Simulation summary

Calculations on MoSnO4 [Cmmm] (+1.2% [010]/[100] shear strain) with SevenNet-l3i5 (machine-learned potential) yield an energy relative to the unstrained cell of 0.177 meV/atom and a shear stress of 0.386 GPa.

With SevenNet-0+D3(BJ) (machine-learned potential), we obtain for inverse perovskite Ti3InN (+1.5% uniaxial strain parallel to [110]) an energy relative to the unstrained cell of 1.523 meV/atom and a uniaxial stress, positive in tension of 2.260 GPa.

Calculations on tetragonal PbTiO3 [P4mm] (+0.75% uniaxial strain along [110]) with SevenNet-0 (machine-learned potential) yield an energy relative to the unstrained cell of 0.378 meV/atom and a uniaxial stress, positive in tension of 1.135 GPa.

With PBEsol, we obtain for hexagonal lanthanum sesquioxide [P-3m1] (-1% isotropic strain within the (0001) plane) an energy relative to the unstrained cell of 2.529 meV/atom and a mean in-plane stress, positive in tension of -2.458 GPa.

Calculations on W2MoS6 [P3m1] (-1.5% isotropic strain within the (0001) plane) with LDA yield an energy relative to the unstrained cell of 7.922 meV/atom and a mean in-plane stress, positive in tension of -4.865 GPa.

With r2SCAN, we obtain for ordered Ta0.5Nb0.5P [Imm2] (+0.5% uniaxial strain parallel to [100]) an energy relative to the unstrained cell of 0.272 meV/atom and a uniaxial stress, positive in tension of 1.099 GPa.

With PET-OMAD-S (machine-learned potential), we obtain for NbTi3C4 [Pmmm] (-1.2% isotropic strain within the (001) plane) an energy relative to the unstrained cell of 4.916 meV/atom and a mean in-plane stress, positive in tension of -6.590 GPa.

With PBE, we obtain for Hf3SiO8 [C2/m] (+2% isotropic strain within the (010) plane) (remark: doubtful) an energy relative to the unstrained cell of 9.534 meV/atom.